Calculated properties

Be3CdSeTe3 (Amm2, no. 38) by r²SCAN+SOC → hole mass (harmonic mean over directions) 0.295 m_e
InAg2F5 (Immm, no. 71) by r2SCAN meta-GGA (remark: doubtful) → hole mass (harmonic mean over directions) 3.764 m_e
PoAlGaS4 (I-4, no. 82) by r²SCAN+D3(BJ) → hole mass (harmonic mean over directions) 0.962 m_e
Bi2Sb4O8Se (P-1, no. 2) by r2SCAN meta-GGA (remark: doubtful) → hole mass (harmonic mean over directions) 1.543 m_e
Sr3Ca3GeO8 (C2/m) by r2SCAN meta-GGA (remark: doubtful) → hole mass (harmonic mean over directions) 1.184 m_e
SnSi4C5 (Imm2, no. 44) by DFT-LDA → hole mass (harmonic mean over directions) 0.589 m_e
ScSbO3 (C2/m, no. 12) by r2SCAN meta-GGA → hole mass (harmonic mean over directions) 1.326 m_e
B2NP (P-4m2, no. 115), (001)-plane biaxial strain: +2.4%, cell clamped out of plane by rev-vdW-DF2 → hole mass (harmonic mean over directions) 0.312 m_e
Mg2HgO3 (P42/mmc) by r2SCAN meta-GGA (remark: doubtful) → hole mass (harmonic mean over directions) 1.072 m_e
Sn2ZnBeAs4 (I-42m, no. 121) by r2SCAN meta-GGA → hole mass (harmonic mean over directions) 0.115 m_e
Ge3PbC4 (P-6m2, no. 187) by GFN1-xTB (tight binding) (remark: doubtful: it relaxed to a cell whose proportions differ from the given one's by over 8%) → hole mass (harmonic mean over directions) 0.406 m_e
Ga2GeS (I-42d, no. 122) by GGA-PBEsol (remark: doubtful) → hole mass (harmonic mean over directions) 0.165 m_e
La2TeSeO6F2 (P1) by r2SCAN meta-GGA → hole mass (harmonic mean over directions) 2.270 m_e, highest zone-centre vibration of the computed cell 832.2 cm⁻¹, energy of mixing from LaSeO3F and LaTeO3F in the P-1 structure -0.301 meV/atom
YAgS2 (C2) by GGA-PBEsol → hole mass (harmonic mean over directions) 0.588 m_e, shear modulus (Hill average) 27.36 GPa, Young's modulus (Hill average) 73.29 GPa, Poisson's ratio (Hill average) 0.339, longitudinal speed of sound in a polycrystal 4.696 km/s
SrPdO3 (P63mc) by r2SCAN meta-GGA → hole mass (harmonic mean over directions) 2.408 m_e, highest zone-centre vibration of the computed cell 632.3 cm⁻¹
InNaSiF6 (P312, no. 149) by r2SCAN meta-GGA → hole mass (harmonic mean over directions) 1.639 m_e
Cd6ZnSe7 (R3m) by GGA-PBEsol → hole mass (harmonic mean over directions) 0.152 m_e, shear modulus (Hill average) 16.38 GPa, Young's modulus (Hill average) 44.56 GPa, elastic constant C11 78.43 GPa, elastic constant C12 41.08 GPa
Bi3Ba6IBr2 (C2/m, no. 12) by r2SCAN meta-GGA → hole mass (harmonic mean over directions) 0.590 m_e
MgY2HfO6 (R3) by vdW-DF2 (remark: doubtful) → hole mass (harmonic mean over directions) 3.032 m_e
Ag2Ba2SeTeBr2 (P4mm, no. 99) by GGA-PBEsol → hole mass (harmonic mean over directions) 0.644 m_e
AgSr2NaCl6 (R3, no. 146) by GGA-PBEsol (remark: doubtful) → hole mass (harmonic mean over directions) 4.831 m_e
silver metaborate (I-42d, no. 122) by r²SCAN+rVV10 (remark: doubtful) → hole mass (harmonic mean over directions) 2.309 m_e
BaSbO3 (R-3, no. 148) by SCAN (remark: doubtful) → hole mass (harmonic mean over directions) 0.659 m_e
Sn3GeS4 (Pm, no. 6) by r2SCAN meta-GGA → hole mass (harmonic mean over directions) 0.417 m_e